NiPd2Zn (space group #123) / MACE-MPA-0 (machine-learned potential) / elastic tensor component C11 239.2 GPa / elastic tensor component C12 62.70 GPa / elastic tensor component C13 141.7 GPa / elastic tensor component C33 175.3 GPa / elastic tensor component C44 88.73 GPa
HfMn (space group #187) / MACE-MPA-0 (machine-learned potential) (remark: not the ground state; doubtful: it relaxed to a cell whose proportions differ from the given one's by over 8%) / elastic tensor component C11 122.7 GPa / elastic tensor component C12 147.2 GPa / elastic tensor component C13 48.00 GPa / elastic tensor component C33 139.4 GPa / elastic tensor component C44 45.74 GPa